Calculated properties

We ran r2SCAN on ZnSc2Se4 in Fd-3m and found that its lattice thermal conductivity along the most conductive direction at room temperature (BTE, r2SCAN) is 6.62 W m⁻¹ K⁻¹.